Computed values

- U3Rh4P4 (Immm), (013) surface: r2SCAN meta-GGA work function 4.02 eV
- Si5O4N4 (No. 31), interstitial He atom: r2SCAN meta-GGA binding energy of one added He atom -0.06 eV, volume that one added He atom takes up 0.4 Å³, change of the cell's net moment with one He atom added 0.00 μB
- Ru2TaIn (100) surface (No. 225): r2SCAN+rVV10 work function 3.71 eV
- V2W (I4/mmm): r2SCAN meta-GGA volume 14.1 Å³/atom
- Y4Sb3O (No. 129): r2SCAN meta-GGA volume 25.9 Å³/atom
- Sr15Mg16Si16 (No. 107): r2SCAN meta-GGA mean energy of a set of vacancies 1.55 eV
- B1 calcia: an optimally tuned hybrid (PBE-based) calculated excess of the least direct gap over the band gap, by the optimally tuned hybrid 0.44 eV, tuned share of exact exchange at short range 28.0 %, spread of the Wannier function that it's tuned on 1.14 Å²
- strontium calcium orthosilicate (SrCaSiO4) (No. 62), (211) facet: r2SCAN meta-GGA surface energy 1.16 J/m2
- KBaAlMoO6 (110) surface (No. 216): r2SCAN meta-GGA (remark: may be polar) surface energy 2.61 J/m2
- PrGeBO5 (No. 144): r2SCAN meta-GGA volume 12.0 Å³/atom
- Ti4N5 (001) surface (No. 87): r2SCAN meta-GGA (remark: on (001), with the saddle 0.10 eV below the gas) barrier to splitting gaseous NH3 in r2SCAN 0.00 eV
- NaSr3Be3(BO3)3F4 (R3m), (10-11) surface: r2SCAN meta-GGA surface energy 0.76 J/m2